When lanthanum scandium oxide in P3m1 is calculated with LDA, the formation energy is -3.6 eV per atom. We ran GGA-PBE on ZnGa2Te4 in C2 and found that its volume is 31 Å³ per atom.